DFT results

When MoBiNa2F8 (space group P2/m) is calculated with r2SCAN+U, the magnitude of ms(Mo) with SOC is 1.74 Bohr magnetons.
When InHfRuO6 (space group P42nm) is calculated with r²SCAN, the magnitude of ms(Ru) with SOC is 1.59 Bohr magnetons.
When Pt8IrFe2 (space group C2/m) is calculated with r²SCAN, the magnitude of ms(Fe) with SOC is 3.45 Bohr magnetons, the magnitude of ms(Ir) with SOC is 0.27 Bohr magnetons and the net spin moment with SOC is 8.97 μB per formula unit.
We ran r2SCAN+U on CrFeTeO6 (space group P42nm) and found that its magnitude of ms(Fe) with SOC is 4.01 Bohr magnetons, its magnitude of ms(Cr) with SOC is 2.40 Bohr magnetons and its net spin moment with SOC is 2.00 μB per formula unit.